At the PET-OMat-S (machine-learned potential) level, ZrTi2N3 (C2/m) (remark: without LO-TO splitting) shows a maximum zone-center phonon frequency (no LO-TO splitting) of 619 cm^-1. According to HSE06@PBE, the (11-20) facet of SrPbTe2 (#166) (9.4-Å-thick slab) has a theoretical lowest direct bandgap of 2.368 eV. According to DFT (PBE), the (11-20) surface of AuAsTe2 (P3m1) (7.0 Å film) (remark: doubtful: it includes the strain energy of another functional's geometry) has a surface formation energy of 0.1 J/m2. At the optB88-vdW level, the (0 0 1) facet of CoAl6 (#12) (6.3-Å-thick slab) shows a DOS near EF (about ±0.2 eV) of 0.531 states/eV per atom. According to rev-vdW-DF2, the (11-20) facet of HfN (#186) (6.9-Å-thick slab) has a DOS near EF (about ±0.2 eV) of 0.442 states/eV per atom. According to HSE06@PBE, the (11-20) facet of TlYS2 (#166) (4.0-Å-thick slab) has an E_vac − E_CBM of 2.7 eV. According to PET-OMAD-S (machine-learned potential), Al5InP5As (R3) has an average volume per atom of 22 Å³/atom. According to DFT-LDA, a sheet of YCI (#12) (1L) has a work function Φ of 4.7 eV.